Computed values

With r2SCAN+D3(BJ), we obtain for NiPtS₄ in No. 10 an average layer-to-layer distance of 4.935 Å.
With r2SCAN, we obtain for a (010)-oriented PbCsAs surface in No. 160 (15.3 Å film) an electron affinity (EA) of 2.32 eV.
With HSE06, we obtain for the N(O) defect in RhKO₂ in No. 166 (7.14% N) a unit-cell edge length a of 3.177 Å, a c-axis lattice parameter of 17.27 Å, an average distance from the dopant site to its 3 nearest neighbors of 1.964 Å and a volumetric strain based on volume per atom of 0.405 %.
With r2SCAN, we obtain for the Cd(Al) defect in AlNb₄C₃ MAX phase (16.7% Cd) a density of states within about 0.4 eV of the Fermi energy of 0.267 states/eV per atom.